Task: estimate the DFT-r2SCAN result for an O atom (bonded to 2 In, 1 Ga and 1 Zn at 1.90 to 2.33 Å) in underdense amorphous InGaZnO4 of density 5.53 g/cm³ (quenched, defect-free, sample ID 2) (remark: such values missed their lab check; a learned potential made the glass).
Answer: C_Q(¹⁷O) 2.77 MHz and EFG asymmetry parameter η 0.55